crystal  space group  case  functional  result
BiCu8Ga7O16  P1, no. 1  -  r2SCAN  compression modulus 74 GPa
MgSnO3  R3c  -  r2SCAN  formation enthalpy -2.3 eV/atom
Sc4PS3  I4/mmm  -  r2SCAN  compression modulus 104 GPa
Hg2TeS  I-42d, no. 122  -  r²SCAN+rVV10  modulus of rigidity 13 GPa; Young modulus 36 GPa
Rh5Si3  Pbam, no. 55  -  PBEsol  formation enthalpy -0.8 eV/atom
La3Cu4Si4  Immm, no. 71  -  r2SCAN  ρ_calc 6.09 g/cm3; ΔE vs. competing phases -6 meV per atom; cohesive energy (E_coh) 4.84 eV/atom; density of states at the Fermi energy 0.39 per eV per atom
blossite (copper(II) pyrovanadate)  -  (100) slab  r2SCAN  surface formation energy 0.5 J/m^2
Ga2AlAsTe3  Cm  -  r2SCAN  compression modulus 40 GPa